MoW3Nb3 (Cm), neutral tungsten vacancy (site 1 of 3), 28-atom cell, from the pure elements by HSE06 (remark: doubtful: it includes the strain energy of another functional's geometry) => formation energy E_f 4.36 eV
HfGeO4 (C2/c), neutral Ge-on-Hf antisite, 24-atom cell, from the pure elements by r²SCAN (remark: doubtful) => formation energy E_f 8.81 eV
Na4TiO4 (P-1), neutral O vacancy (site 4 of 4), 36-atom cell, from the pure elements by HSE06 (remark: doubtful: it includes the strain energy of another functional's geometry) => formation energy E_f 5.62 eV
Ag3SiTe4 (Pmn21), neutral Ag vacancy (site 1 of 2), 32-atom cell, from the pure elements by WC (remark: doubtful: it includes the strain energy of another functional's geometry) => formation energy E_f 0.27 eV